DFT results

| Formula | Symmetry | Case | Method | Remark | Dislocation binding energy of the defect with charge 0, positive if attractive [eV] |
|---|---|---|---|---|---|
| Si | Fd-3m | Sn on Si's site at the Frank partial of interstitial type, Burgers vector 1/3⟨111⟩, line along ⟨110⟩, fault plane (111), core structure: 5/7 ring, with every atom fourfold, one defect per 15.4 Å of line | r²SCAN | this method missed its lab check | 0.68 |